PBEsol predicts that Ru2Ir9Co (space group P4/mmm) (at 1.5 GPa) has a density of states within about 0.4 eV of the Fermi energy of 0.985 states/eV per atom, a spin polarisation near the Fermi level of -0.59 % and a largest local spin magnetic moment μ_spin of 0.561 μB. AM05 gives FePd5Sb (space group P4/mmm) (-2.25% uniaxial strain along [110]) a density of states within about 0.4 eV of the Fermi energy of 0.551 states/eV per atom and a largest local spin magnetic moment μ_spin of 3.305 μB. LDA predicts that Ta2VSnSe8 (space group P3m1) (-3% uniaxial strain along [11-20]) has a density of states within about 0.4 eV of the Fermi energy of 0.532 states/eV per atom, a spin polarisation near the Fermi level of 19.33 % and a largest local spin magnetic moment μ_spin of 1.013 μB. OFR2 predicts that Au2ZnGa3 (space group P-4m2) has a density of states within about 0.4 eV of the Fermi energy of 0.337 states/eV per atom. r2SCAN gives Ta6CuC3S6 (space group C2/m) a density of states within about 0.4 eV of the Fermi energy of 0.260 states/eV per atom. In experiments on Fe3O4 (Fd-3m), the ordered moment is 3.82 μB (single crystal, for Fe, 298 K, A (tetrahedral) site, 1.2% Ti, room temperature uncertain). optPBE-vdW predicts that CaTi2O4-type Fe3O4 (remark: not the ground state) has a density of states within about 0.4 eV of the Fermi energy of 1.117 states/eV per atom, a spin polarisation near the Fermi level of -37.74 % and a largest local spin magnetic moment μ_spin of 3.708 μB. optB88-vdW gives Al3B5N5P3 (space group P3m1) a density of states within about 0.4 eV of the Fermi energy of 0.292 states/eV per atom. PBEsol predicts that HfTi2Si3 (space group C2) has a density of states within about 0.4 eV of the Fermi energy of 0.413 states/eV per atom. WC predicts that BaSrIrO4 (space group Cmcm) (remark: doubtful: the cells may be in different spin or electronic states, so their differences needn't come from the stated change) has a density of states within about 0.4 eV of the Fermi energy of 0.468 states/eV per atom. AM05 predicts that Ni12AlP3 (space group P4/mmm) has a density of states within about 0.4 eV of the Fermi energy of 0.746 states/eV per atom. MS2 predicts that BaPtTeS6 (space group P-31m) has a density of states within about 0.4 eV of the Fermi energy of 0.628 states/eV per atom. r²SCAN+rVV10 gives Ba3Ta2CrO9 (space group P-3m1) (+2% uniaxial strain along [0001], other dimensions held) a density of states within about 0.4 eV of the Fermi energy of 0.150 states/eV per atom, a spin polarisation near the Fermi level of -59.12 %, a largest local spin magnetic moment μ_spin of 2.322 μB, an E_strain of 5.158 meV/atom and a stress along the uniaxial loading direction (positive for tension) of 6.146 GPa.